Computed values

r²SCAN predicts that a Cl substitutional on S (site 5 of 5) in Mg2Pb5S5Se2 (Cm, #8) (1/15 substitution) has an energy of substitution of -0.26 eV.
r²SCAN gives a S substitutional on C (site 3 of 3) in TaNb5C6 (P-3m1, #164) (1/24 substitution) (remark: doubtful) an energy of substitution of 0.44 eV.
HSE06 predicts that the (100) surface of Ag5Cu3 (I4mm, #107) (d_slab = 7.9 Å) (remark: doubtful: it includes the strain energy of another functional's geometry) has a surface energy σ of 0.96 J/m².
PBEsol gives Nb6MoCr (I4/mmm) a density of states within about 0.2 eV of the Fermi energy of 1.067 states/eV per atom, a Hill-averaged shear modulus GH of 46.31 GPa, an isotropic Young's modulus in the Voigt–Reuss–Hill (VRH) scheme of 129.0 GPa, an elastic stiffness constant C11 of 260.7 GPa, an elastic stiffness constant C12 of 203.5 GPa and an elastic stiffness constant C13 of 142.6 GPa.
SOGGA predicts that the (11-20) surface of AuInSb (P3m1, #156) (d_slab = 8.1 Å) (remark: doubtful: it includes the strain energy of another functional's geometry) has a surface energy σ of 0.75 J/m².
r²SCAN predicts that the (110) surface of Mg3RhAg2 (P4/mmm) (11.2 Å film) has a surface energy σ of 1.20 J/m².
HSE06 predicts that the (100) surface of Ag2GeS2Te (Imm2, #44) (d_slab = 4.1 Å) has an electron affinity of 3.50 eV.
PET-MAD-S 1.6 (machine-learned potential) predicts that a neutral Ag-on-Sc antisite in ScAg2Zn (P4mm) (32-atom cell, from the pure elements) has a formation energy of 0.84 eV.
optB88-vdW gives the (100) surface of PdTi2Ge2 (P4/mbm, #127) (d_slab = 6.4 Å) a density of states within about 0.2 eV of the Fermi energy of 0.912 states/eV per atom.
r²SCAN gives a neutral vacancy on the Ti sublattice in TiTa3Nb2C3 (P3m1, #156) (36 atoms per supercell, pure elements as reference) a formation energy of 5.29 eV.
PBEsol predicts that MgAsTe2Br (C2/m, #12) has a formation energy from the elements of -0.59 eV atom⁻¹.
PET-OMat-S (machine-learned potential) predicts that NbWAl6 (C2/m, #12) has a formation energy from the elements of -0.28 eV atom⁻¹.
PBEsol gives Ni substituting for Cd in cinnabar CdTe (P3121) (16.7% Ni) (remark: doubtful: the moment doesn't fit the electron count, so bands are partly filled on this k-mesh) a calculated energy of the lowest unoccupied state relative to the highest occupied state of 0.000 eV.
r²SCAN predicts that the (100) surface of BaMgAsF (P4/nmm, #129) (d_slab = 8.7 Å) has an electron affinity of 2.13 eV.
LDA predicts that a Sn substitutional on Bi (12-fold site) in Ba2GaBi5 (I4mm, #107) (1/20 substitution) (remark: doubtful: it includes the strain energy of another functional's geometry) has an energy of substitution of 0.07 eV.
MS1 predicts that a neutral Au vacancy in Ni2AuGa (P4/mmm) (32-atom cell, from the pure elements) (remark: doubtful: it includes the strain energy of another functional's geometry) has a formation energy of 2.04 eV.